[r²SCAN+rVV10] a-SiO2 (4.1 OH/nm²), band of the Si-O stretch of OH bonded to Si (mixed with the bend of OH bonded to Si; motion of the slab's own bonds; the higher in wavenumber of 2 such; one mode per cell) at the reacting site after the step O-H* + HfCl4 → O-HfCl3* + HCl, 1.5 nm² cell (remark: not checked against measurements; one small patch, and a learned potential made the glass; the product may have lower forms): IR intensity per cell with the field normal to the surface = 0.3 km/mol
[HISS] substitutional N at the O site in amorphous In2O3, mean over sites, Fermi level at the conduction band minimum, against ½N2 and ½O2 (remark: a learned potential made the glass; not checked against measurements, and a related check on crystals missed; a single hole may be bound too weakly): formation energy at charge 0 = 4.81 eV
[r²SCAN on r²SCAN+rVV10 geometries] clean Si-Co-Si trilayer-terminated CoSi2(111), O atom (bonded to H and C, and to Si of the surface) of intact adsorbed MeOH, coverage 0.91 per nm²: net Bader charge of the oxygen atom in the ground state = -1.33 e, Bader charge on O in the core-hole state, including the charge of the hole = -0.91 e, Bader electron gain ΔN of the adsorbate in response to core ionization (overestimates the transferred charge) = 0.45
[r²SCAN+rVV10] hydroxylated monoclinic ZrO2(-111) slab carrying 2.3 terminal OH groups, 2.3 bridging OH groups and 2.3 H2O molecules per square nanometer of surface, surface O atom (bonded to 3 Zr; 1.7 Å below the surface's top heavy atom; one of 6 alike): shortest O–Zr bond = 2.17 Å, max. O-Zr bond distance = 2.19 Å
[PBEsol ΔSCF on r²SCAN+rVV10 geometries] pristine NiSi(010) in the Pnma setting with b as the smallest lattice parameter, Cl atom (bonded to Si) of intact adsorbed SiHCl3, coverage 0.89 per nm² (remark: not checked against measurements; the thin slab distorts; the surface is metastable, as it has a lower form; at best metastable, as a reacted form is lower): chemical shift of the chlorine 2p3/2 binding energy relative to chlorine bonded to silicon in SiHCl3 vapour, corrected by adding the work function of the adsorbate-free surface = -2.68 eV
[RPBE//rev-vdW-DF2] RhAl (Pm-3m), (100) surface, outer planes as cut: Al/Rh/Al/Rh at depths of 0.0/1.5/3.0/4.5 Å (remark: not checked against measurements): workfunction = 3.94 eV
[ωB97M-V//ωB97X-D3(BJ)] gas-phase dissociation Mo(OMe)⁺ → Mo + OCH3⁺ (rearranged) (remark: not checked against measurements): D(0 K) = 3.08 eV
[r²SCAN+rVV10] otherwise H-covered Si(001)-2×1, band of the antisymmetric Si-H stretch of SiH3 bonded to Ge (2 modes per cell) at the reacting site after the step SiH4(g) → SiH3* + H* (at the two atoms of one dimer (bare Ge and bare Ge)), 2.4 nm² cell (remark: the product may have lower forms): mean bond length ⟨r⟩ of the stretching bonds = 1.484 Å, k_∥ (Cartesian, interatomic, along the bond) = 16.7 eV/Å²